Calculations on the reaction of Ta(CH$_3$)Cl$_4$ with HCl to form TaCl$_5$ and CH$_4$ in the gas phase with PBE0-D3(BJ)//ωB97X-D3(BJ) (remark: the same calculation in ωB97M-V missed its lab check on activation energies) yield an activation enthalpy at 298 K (from separated reactants, singlet path) of 18.1 kJ/mol.
Calculations on the reaction of Ga(CH$_3$)I$_2$ with HI to form GaI$_3$ and CH$_4$ in the gas phase with PW6B95-D3(BJ)//ωB97X-D3(BJ) (remark: the same calculation in ωB97M-V missed its lab check on activation energies) yield an activation enthalpy at 298 K (from separated reactants, singlet path) of 47.9 kJ/mol.
With r2SCAN-D4//ωB97X-D3(BJ), we obtain for the gas-phase protolysis NbH3Cp2 + CH3OH → NbH2(CH3O)Cp2 + H2 (remark: the same calculation in ωB97M-V missed its lab check on activation energies) an activation enthalpy at 298 K (from separated reactants, singlet path) of 125.5 kJ/mol.
With PBE0-D3(BJ)//ωB97X-D3(BJ), we obtain for the gas-phase insertion reaction of SiHCl with SiH$_2$I$_2$ giving SiH$_2$ClSiHI$_2$ (remark: the same calculation in ωB97M-V missed its lab check on activation energies) an activation enthalpy at 298 K (from separated reactants, singlet path) of -30.8 kJ/mol.
Calculations on the gas-phase reaction of RuF5 with HN(CH3)2 to form Ru(N(CH3)2)F4 by proton transfer and HF elimination with PW6B95-D3(BJ)//ωB97X-D3(BJ) (remark: the same calculation in ωB97M-V missed its lab check on activation energies; spin-contaminated) yield an activation enthalpy at 298 K (from separated reactants, doublet path) of -56.2 kJ/mol.
Calculations on the reaction of BCl$_3$ with HBr to form BBrCl$_2$ and HCl in the gas phase with PW6B95-D3(BJ)//ωB97X-D3(BJ) (remark: the same calculation in ωB97M-V missed its lab check on activation energies) yield an activation enthalpy at 298 K (from separated reactants, singlet path) of 91.2 kJ/mol.
Calculations on WO(OH)3F + H2O → WO(OH)4 + HF (gas-phase protonolysis) with PBE0-D3(BJ)//ωB97X-D3(BJ) (remark: the same calculation in ωB97M-V missed its lab check on activation energies; the saddle lies below the separated products) yield an activation enthalpy at 298 K (from separated reactants, singlet path) of 7.2 kJ/mol.
With PBE0-D3(BJ)//ωB97X-D3(BJ), we obtain for the reaction of GeH(OH)$_3$ with H$_2$O to form Ge(OH)$_4$ and H$_2$ in the gas phase (remark: the same calculation in ωB97M-V missed its lab check on activation energies) an activation enthalpy at 298 K (from separated reactants, singlet path) of 139.5 kJ/mol.
Calculations on the gas-phase reaction MoH2Cp2 + SiF(OSiH3)3 → MoH2CpF + Si(OSiH3)3(cyclo[CHCHCHCHCH]) (second reactant: a molecular model of a fluoride; surface modeled: silica) with ωB97M-V//ωB97X-D3(BJ) (remark: not checked against measurements; the saddle lies below the separated products) yield an activation enthalpy at 298 K (from separated reactants, singlet path) of 197.5 kJ/mol.
Calculations on the gas-phase ligand-exchange reaction GeH$_3$Cl + BH$_3$ → GeH$_4$ + BH$_2$Cl with CCSD(T)//ωB97X-D3(BJ) (remark: not checked against measurements; its basis overbinds saddles with such heavy atoms, so the barrier is probably too low) yield an activation enthalpy at 298 K (from separated reactants, singlet path) of 48.7 kJ/mol.
With PW6B95-D3(BJ)//ωB97X-D3(BJ), we obtain for the reaction of WCl$_5$ with HBr to form WBrCl$_4$ and HCl in the gas phase (remark: the same calculation in ωB97M-V missed its lab check on activation energies; strong spin-orbit coupling is left out) an activation enthalpy at 298 K (from separated reactants, doublet path) of 4.3 kJ/mol.
Calculations on the gas-phase oxidative addition Mo(EtCp)2 + NH3 → MoH(EtCp)2(NH2) with PBE0-D3(BJ)//ωB97X-D3(BJ) (remark: the same calculation in ωB97M-V missed its lab check on activation energies) yield an activation enthalpy at 298 K (from separated reactants, singlet path) of 63.1 kJ/mol.
Calculations on the gas-phase protonolysis WOF$_4$ + HN(CH$_3$)$_2$ → WO(N(CH$_3$)$_2$)F$_3$ + HF with ωB97M-V//ωB97X-D3(BJ) (remark: this method missed its lab check on activation energies; the saddle lies below the separated products) yield an activation enthalpy at 298 K (from separated reactants, singlet path) of 21.7 kJ/mol.
Calculations on the protonolysis channel of the gas-phase AlH(CH$_3$)$_2$ + CH$_3$CH(CH$_3$)OH reaction leading to Al(CH$_3$CH(CH$_3$)O)(CH$_3$)$_2$ + H$_2$ with ωB97M-V//ωB97X-D3(BJ) (remark: this method missed its lab check on activation energies) yield an activation enthalpy at 298 K (from separated reactants, singlet path) of -37.3 kJ/mol.
Calculations on the gas-phase silylation Ni(CH2CHCH2)Cp + SiHCl3 → Ni(SiCl3)Cp + CH3CHCH2 with PBE0-D3(BJ)//ωB97X-D3(BJ) (remark: not checked against measurements; part of the path wasn't followed, so the barrier may be higher) yield an activation enthalpy at 298 K (from separated reactants, singlet path) of 44.8 kJ/mol.
With ωB97M-V//ωB97X-D3(BJ), we obtain for the gas-phase insertion reaction of SiHCl with SiF$_4$ giving SiHClFSiF$_3$ (remark: this method missed its lab check on activation energies) an activation enthalpy at 298 K (from separated reactants, singlet path) of 34.8 kJ/mol.
With CCSD(T)//ωB97X-D3(BJ), we obtain for the gas-phase reaction between Ta(CH$_3$)$_3$Cl$_2$ and atomic H yielding Ta(CH$_2$)(CH$_3$)$_2$Cl$_2$ and H$_2$ by abstraction (remark: the same calculation in ωB97M-V missed its lab check on activation energies; its basis overbinds saddles with such heavy atoms, so the barrier is probably too low) an activation enthalpy at 298 K (from separated reactants, doublet path) of 27.1 kJ/mol.
Calculations on the gas-phase oxidative addition Ir(hfac)(CO)2 + CH4 → IrH(hfac)(CH3)(CO)2 (hfac: hexafluoroacetylacetonate) with r2SCAN-D4//ωB97X-D3(BJ) (remark: the same calculation in ωB97M-V missed its lab check on activation energies) yield an activation enthalpy at 298 K (from separated reactants, singlet path) of 142.7 kJ/mol.
With r2SCAN-D4//ωB97X-D3(BJ), we obtain for the gas-phase abstraction Ir(EtCp)(CO)2 + O → Ir(cyclo[C(CH2CH2)CHCHCHCH])(CO)2 + OH (remark: the same calculation in ωB97M-V missed its lab check on activation energies; the saddle lies below the separated products) an activation enthalpy at 298 K (from separated reactants, triplet path) of -67.1 kJ/mol.
Calculations on the gas-phase oxygen transfer Rh(EtCp) + N2O → RhO(EtCp) + N2 with PW6B95-D3(BJ)//ωB97X-D3(BJ) (remark: the same calculation in ωB97M-V missed its lab check on activation energies; a far lower saddle may exist) yield an activation enthalpy at 298 K (from separated reactants, triplet path) of -34.5 kJ/mol.
Calculations on the gas-phase reaction between Ga(C$_2$H$_5$)$_3$ and atomic O yielding Ga(C$_2$H$_4$)(C$_2$H$_5$)$_2$ and OH by abstraction with ωB97M-V//ωB97X-D3(BJ) (remark: this method missed its lab check on activation energies; the saddle lies below the separated products) yield an activation enthalpy at 298 K (from separated reactants, triplet path) of -99.6 kJ/mol.
Calculations on the reaction of W(CH$_3$)$_5$(OH) with H$_2$O to form W(CH$_3$)$_4$(OH)$_2$ and CH$_4$ in the gas phase with PW6B95-D3(BJ)//ωB97X-D3(BJ) (remark: the same calculation in ωB97M-V missed its lab check on activation energies) yield an activation enthalpy at 298 K (from separated reactants, singlet path) of 41.7 kJ/mol.
Calculations on the reaction of HfCl$_2$F$_2$ with HF to form HfClF$_3$ and HCl in the gas phase with PW6B95-D3(BJ)//ωB97X-D3(BJ) (remark: the same calculation in ωB97M-V missed its lab check on activation energies) yield an activation enthalpy at 298 K (from separated reactants, singlet path) of -6.8 kJ/mol.
With r2SCAN-D4//ωB97X-D3(BJ), we obtain for the abstraction reaction Ta(CH$_3$O)$_5$ + NH$_2$ → Ta(CH$_3$O)$_4$(HCHO) + NH$_3$ in the gas phase (remark: the same calculation in ωB97M-V missed its lab check on activation energies) an activation enthalpy at 298 K (from separated reactants, doublet path) of -53.3 kJ/mol.